{"formula": "the gas-phase dissociative ionization e⁻ + GeMe2Et → GeMe2⁺ + C2H5 + 2 e⁻", "xc": "B2GP-PLYP-D3(BJ)//ωB97X-D3(BJ)", "remark": "not checked against measurements", "thermochemical threshold energy at 0 K [eV]": 9.71}
{"formula": "reduced-density amorphous InGaZnO4 (ρ = 5.24 g cm⁻³)", "case": "O atom (bonded to 2 In and 2 Zn at 2.02 to 2.15 Å), melt-quench model no. 5, without defects", "xc": "r²SCAN with semicore states", "remark": "such values missed their lab check; a learned potential made the glass", "quadrupole coupling C_Q of ¹⁷O [MHz]": 1.46}
{"formula": "diamond cubic elemental silicon", "case": "complex of a substitutional B atom and a substitutional Zn atom, charge 0, spin 1/2, about Cs symmetry, nucleus: Si with 4 Si at 2.35 to 2.37 Å, 2.35 Å from the atom with the most spin, mean of 2 alike", "xc": "DD-PBE0 on HSE06 geometries", "remark": "the ground state is unsure; probably depends on the cell's size", "net spin on the atom (in its Voronoi cell) [electrons]": 0.034}
{"formula": "gas-phase reaction Fe(guan)2 → Fe(guan) + guan", "case": "guan: N,N'-diisopropyl-2-dimethylamidoguanidinato", "xc": "PBE0-D3(BJ)", "remark": "not checked against measurements; a ground state's spin is unsure", "bond dissociation enthalpy at 298 K [kJ/mol]": 402.5, "reaction entropy at 298 K and 1 bar [J/(mol K)]": 219}
{"formula": "hydrogen-terminated 4H-SiC(0001) with a single Si–H bond on every outermost Si atom", "case": "C atom (in CHF2; bonded to H and 2 F, and to Si of the surface) of reacted CF2 (turned into CHF2 (with H from the slab, on Si)), surface coverage 1.02 nm⁻²", "xc": "r²SCAN on r²SCAN+rVV10 geometries", "remark": "other products may be lower", "Bader charge of C (ground state) [e]": 0.52, "Bader charge of C (with the core hole, counting its charge) [e]": 0.00, "adsorbate's gain of Bader electrons with the core hole (which overstates the charge transfer)": 0.27}
{"formula": "BH3 adsorbed on Ir(111)", "xc": "detailed balance with unit sticking on RPBE//rev-vdW-DF2", "remark": "the same calculation in rev-vdW-DF2 missed its lab check on binding energies", "log10 of the desorption rate constant in s⁻¹ (200 °C)": -6.5, "log10 of the desorption rate constant in s⁻¹ (300 °C)": -2.4, "log10 of the desorption rate constant in s⁻¹ (400 °C)": 0.4}
{"formula": "SiOCN glass (H atomic fraction 11%, model stoichiometry Si40O40N18C10H14)", "case": "reaction Si-O + NH3 → Si-NH2 + H-O of one molecule with one Si-O bond, one bond chosen as representative, 1.64 Å long, coordination 4 O at the attacked Si and 2 Si at the leaving O, angle at that O 114°", "xc": "PBE0-D3(BJ) on r²SCAN+rVV10 geometries", "remark": "the glass is a bond-switching model; the search may have missed a lower form", "calculated gap of the cell at Γ (at the transition state) [eV]": 6.69}
{"formula": "β-Si3N4 (0001) facet functionalized with NH2 at 6.0/nm² and NH at 6.0/nm²", "case": "surface N atom (bonded to 2 Si, and to Ga of the adsorbate; 1.4 Å below the adsorbate-free surface's top heavy atom) beside the adsorbed product of the step N-GaMe2* + NH3 → N-GaMe(NH2)* + CH4 (earlier: GaMe3 binds at N-H and loses Me as CH4), surface coverage 0.67 nm⁻²", "xc": "PBEsol ΔSCF on r²SCAN+rVV10 geometries", "remark": "its lab check passed, but had no case like this; the product may have lower forms", "core-level N 1s binding energy (from the vacuum level of the adsorbate-free surface, calibrated to one measured line) [eV]": 400.33, "core-level N 1s binding-energy shift (relative to the substrate's own line) [eV]": -0.22}
{"formula": "zinc-blende GaAs", "sg": "F-43m", "case": "interstitial W, in its lowest form at each charge", "xc": "HSE", "lowest principal value of the elastic dipole (positive if it expands the crystal) (charge +2, Fermi level at the valence band top) [eV]": 4.5, "middle principal value of the elastic dipole (positive if it expands the crystal) (charge +2, Fermi level at the valence band top) [eV]": 6.0, "highest principal value of the elastic dipole (positive if it expands the crystal) (charge +2, Fermi level at the valence band top) [eV]": 6.0}
{"formula": "the gas-phase dissociative ionization e⁻ + W(CO)5(PH3) → W(CO)4(PH3)⁺ + CO + 2 e⁻", "xc": "r²SCAN-D4//ωB97X-D3(BJ)", "remark": "not checked against measurements", "thermochemical threshold energy at 0 K [eV]": 9.97}
{"formula": "tetragonal (P42/nmc) ZrO2 co-doped with 6.25 at.% Ga and 6.25 at.% V (cation basis)", "case": "zero stress, one Zr28Ga2V2O64 special quasirandom structure (SQS)", "xc": "r²SCAN+rVV10", "remark": "not checked against measurements; the tetragonal cell is distorted, and is tetragonal only on average", "mean optical permittivity": 5.09}
{"formula": "ZrCp(NMe2)3 adsorbed on bare TiN(100)", "case": "molecular adsorbate, areal density 0.86 nm⁻²", "xc": "rev-vdW-DF2", "shortest bond from adsorbate Zr to surface N [Å]": 2.40}
{"formula": "magnesium-doped Hf0.5Zr0.5O2 in the polar Pca2_1 phase, Mg on 3.12% of cation sites with compensating V_O on 1.56% of O sites", "case": "single-domain (001) epitaxial film at +2% in-plane biaxial strain, single Zr16Hf15MgO63 SQS, 1 ∥ long axis, 3 ∥ polarization defined relative to the fluorite phase", "xc": "LDA", "remark": "not checked against measurements", "elastic constant C44 [GPa]": 81, "elastic constant C55 [GPa]": 74, "elastic constant C66 [GPa]": 107}
{"formula": "polar o-HfO2 co-doped on the cation sublattice with La (3.12%) and Nb (3.12%)", "case": "cell and ions relaxed to zero stress, single Hf30LaNbO64 SQS cell, single-domain state, 1 along the long axis, 3 along P measured from the fluorite phase", "xc": "LDA", "remark": "not checked against measurements", "piezoelectric constant e33 [C/m²]": -1.57, "piezoelectric constant e31 [C/m²]": -1.43, "piezoelectric constant e32 [C/m²]": -1.39, "piezoelectric constant e15 [C/m²]": -0.17, "piezoelectric constant e24 [C/m²]": 0.75}
{"formula": "Si-alloyed polar Pca2₁ HfO2 with Si on 6.25% of cation sites", "case": "(001) film, -1% biaxial strain, Hf30Si2O64 SQS cell, homogeneous polarization switching with polar and spacer layers interchanged", "xc": "GGA-PBEsol", "remark": "the same calculation in r2SCAN+rVV10 missed its lab check; real films switch at far lower fields", "intrinsic coercive field from the path's steepest slope (forward) [MV/cm]": 9.7, "intrinsic coercive field from the path's steepest slope (backward) [MV/cm]": 10.2}
{"formula": "CH3N(CH3)CH2CN(CH3)CH3(ads) on NiAl(110) with Al/Ni termination", "xc": "r²SCAN+rVV10//rev-vdW-DF2", "remark": "the same calculation in rev-vdW-DF2 missed its lab check", "formation energy (against CH4(g), NH3(g) and H2(g)) [eV]": 6.07}
{"formula": "InAs", "sg": "F-43m", "case": "intrinsic stacking fault on (111), under 2% compressive biaxial strain in the plane", "xc": "LDA on r²SCAN geometries", "step in an electron's potential energy across the fault (going towards the cation face) [eV]": 0.004}
{"formula": "bare copper(111)", "case": "reaction Hf(NMe2)4 → C8H23HfN4* + H* (by C-H scission; Hf(NMe2)4 = tetrakis(dimethylamido)hafnium) at a full inhibitor layer of CF3COOH (bound by CF3COOH → C2O2F3* + ½ H2; 6.1 per nm²), surface cell area 1.48 nm², p = 10 Pa", "xc": "transition-state theory on rev-vdW-DF2//r²SCAN+rVV10", "remark": "not checked against measurements; a higher saddle may lie on the way; a surface atom is drawn up, over an unknown barrier; an unconfirmed saddle; the inhibitors move aside, over an unknown barrier; with estimated vibrations", "log10 of the reaction probability per collision (250 °C)": -32.8}
{"formula": "gas-phase dissociation GeCl(OMe) → GeCl + OCH3", "xc": "PBE0-D3(BJ)//ωB97X-D3(BJ)", "remark": "not checked against measurements", "bond dissociation energy at 0 K [eV]": 3.74}
{"formula": "unsupported (110) nanosheet comprising 6 cationic layers of t-Hf0.5Zr0.5O2 (P42/nmc)", "case": "Miller indices referred to a 3.6 × 3.6 × 5.2 Å cell, alternating Hf and Zr planes, 2 O replaced by NH per 26 Å² cell on each surface", "xc": "HSE06 on r²SCAN+rVV10 geometries", "remark": "not checked against measurements; it may have no barrier to the lower form; only metastable", "surface energy (mean of both faces, relative to the crystal and free NH3 and H2O at 0 K) [J/m²]": 2.8, "energy relative to the bulk monoclinic (P21/c) phase and free NH3 and H2O at 0 K [meV per cation]": 885.3, "energy change from the bare film (per O replaced by NH, taking up NH3 and giving off H2O, negative if favorable) [eV]": 0.799}
{"formula": "one V atom on free-standing monolayer 1H-TaS2 with one S vacancy in the upper face", "case": "where it lands from above", "xc": "rev-vdW-DF2", "remark": "the same calculation in r2SCAN+rVV10 missed its lab check", "height above the sheet's mid-plane [Å]": 1.94}
{"formula": "the gas-phase dissociation InMe2(CH2SiMe3) → InMe(CH2SiMe3) + CH3", "xc": "B2GP-PLYP-D3(BJ)//ωB97X-D3(BJ)", "remark": "not checked against measurements", "bond dissociation energy at 0 K [eV]": 2.63}
{"formula": "amorphous SiO2 film surface with an areal OH density of 4.1/nm²", "case": "reaction Mo(cht)(CO)3 → Mo(cht)(CO)2* + CO (Mo(cht)(CO)3 = tricarbonyl(cycloheptatriene)molybdenum) at a full inhibitor layer of bis(dimethylamino)dimethylsilane (bound by SiMe2(NMe2)2 + H* → SiC4H12N* + C2H7N; 2.1 per nm²), less one molecule per cell,, surface cell area 1.45 nm², p = 10 Pa", "xc": "transition-state theory on rev-vdW-DF2//r²SCAN+rVV10", "remark": "not checked against measurements; one patch of a glass that a learned potential made; the reference layer relaxed to a lower form; the separated products may be too high; the slab has a lower form; with estimated vibrations", "Arrhenius activation energy of desorption of the gaseous product (250 °C) [eV]": 0.41, "log10 of the rate constant of desorption of the gaseous product in s⁻¹ (250 °C)": 9.6}
{"formula": "gas-phase dissociative ionization e⁻ + BMe2F → BMe2 + F⁺ + 2 e⁻", "xc": "B2GP-PLYP-D3(BJ)//ωB97X-D3(BJ)", "remark": "not checked against measurements", "thermochemical threshold energy at 0 K [eV]": 24.62}